When In3GaTe2Se2 in #156 is calculated with PET-OMAD-S+D3(BJ) (machine-learned potential), the cell volume per atom is 28.8 Å^3/atom.